DFT results

PdCa₂Sr (Cmcm) was studied in DFT (r2SCAN), where its interband ε2 (3 eV) equals 3.6 and its interband ε2 (5 eV) equals 2.7.
Within DFT (r2SCAN), Pt₃Y₂Si₅ (Ibam) is found to have an interband ε2 (3 eV) of 16 and an interband ε2 (5 eV) of 9.4.
Within DFT (r2SCAN), AlRuSc (I4mm) is found to have an interband ε2 (3 eV) of 13 and an interband ε2 (5 eV) of 8.4.
SnIn₃Au₄Ba₂ (P4̄m2) was studied in DFT (r2SCAN), where its interband ε2 (3 eV) equals 6.0 and its interband ε2 (5 eV) equals 6.0.